Computed values

crystal	symmetry	functional	maximum dynamically screened moment of a d shell in the paramagnetic state [Bohr magnetons]	max. d-shell μ_inst [Bohr magnetons]	quasi-particle mass in units of the bare band mass
tetragonal GeTiY	P4/nmm	PBEsol+DMFT	0.345	1.664	1.236